Simulation summary

According to HSE06, interstitial O atom in the vicinity of the SiO2/Si3N4 interface (site in a-Si3N4 at 2.9 Å from interface no. 1, coordinated by 2 Si in the +1 state and by 2 Si in the -2 state) (remark: one site in one model; the glass itself may hold the carrier; includes a wider rearrangement of the stack; this method missed its lab check) has a vertical level above valence band of amorphous Si3N4 (charge +1 to 0) of 1.57 eV, a relaxation energy after the vertical transition (charge +1 to 0) of 1.09 eV and a mass-weighted displacement ΔQ between the charge states (+1/0) of 1.5 amu^½ Å.